Task: estimate the GGA-PBE result for TaCrC2 [No. 166].
Answer: net magnetization 0.4 μB/atom